Simulation summary

crystal; space group; system; functional; remark; result; measured
RbAmCO₅; P6₃/mmc; neutral Vac_O defect (4-fold site), 48-atom host supercell; HSE06; -; "net magnetic moment of the simulation cell (spin only) 26 μB; largest atomic spin magnetic moment 4.650 μB"; -
NiCuZnAl; P4mm; (110) surface, 6.1 Å film; HSE06; -; E_vac − EF 4.69 eV; -
Mo₂Ru₄CuAl; R3̄m; neutral Mo_Ru defect (8-fold site), 32-atom host supercell; HSE12; -; density of states within about 0.4 eV of the Fermi energy 0.232 states/eV per atom; -
α-YSF; P4/nmm; (100) surface, 20.5 Å film; r²SCAN; -; ionization potential 5.81 eV; -
Nb₂Ni₃Si; P6₃/mmc; (101̄0)-oriented surface, 12.5 Å thick film; r²SCAN; -; E_vac − EF 4.15 eV; -
geikielite (MgTiO3); R-3; Cd substituting for Ti, 25% Cd; HSE06; -; "calculated widest DOS gap near the Fermi level EF 3.036 eV; calculated occupied-unoccupied gap 1.338 eV; net magnetic moment of the simulation cell (spin only) 2 μB; largest atomic spin magnetic moment 0.553 μB"; undoped MgTiO3 (geikielite, R-3): band gap 3.7 eV
Fe₂Ir; C2/m; -; r²SCAN; -; "lattice parameter along the a axis 9.365 Å; length of lattice vector b 2.888 Å; unit-cell edge length c 6.033 Å; crystal density 13.07 g/cm^3; mean distance to the closest neighbouring atom 2.520 Å; conventional unit-cell parameter β 108.8 °"; -
PdCo₃SiGe₃; Cm; (010)-oriented surface, 8.9 Å thick film; r²SCAN; doubtful: the cell's symmetry or starting geometry may have kept it from a lower structure; surface energy σ 1.52 J/m²; -
Ti5TaCo4; P4/mmm; (110) surface, 8.3 Å film; r2SCAN+rVV10; doubtful; net magnetic moment μ 0.10 Bohr magnetons per atom; -
cubic BAs; F-43m; Cu substituting for B, 1 in 27; HSE06; -; "calculated widest DOS gap near the Fermi level EF 1.168 eV; calculated occupied-unoccupied gap 0.000 eV"; undoped BAs (cubic, F-43m): band gap 1.81 eV
chalcopyrite CuAlS₂; -; -; SCAN+rVV10; -; "calculated widest DOS gap near the Fermi level EF 2.272 eV; calculated occupied-unoccupied gap 2.272 eV"; band gap 3.45 eV
TaAu4; I4/m; -; PBEsol; -; "density of states within about 0.4 eV of the Fermi energy 0.652 states/eV per atom; G_VRH 31.42 GPa; E_Hill 89.51 GPa; elastic constant C11 233.7 GPa; elastic constant C12 187.6 GPa; elastic constant C13 175.8 GPa"; -